With r2SCAN, we obtain for diamond (Fd-3m) with Tl on 1.56% of the C sites (2.8×10²¹ cm⁻³) (periodic array of neutral dopants, at the undoped r2SCAN lattice) (remark: not checked against measurements) a calculated shift in band-gap energy when only the dopants' lattice strain is included of -0.120 eV.
Calculations on bulk GaSb (F-43m) in which Se substitutes for 6.25% of the Sb (N_Se = 1.1×10²¹ cm⁻³) (periodically repeated neutral impurities, r2SCAN+rVV10 lattice of the pure host) with r2SCAN (remark: not checked against measurements; rough, as the carriers share unlike valleys) yield a calculated shift in band-gap energy when only the dopants' lattice strain is included of 0.002 eV.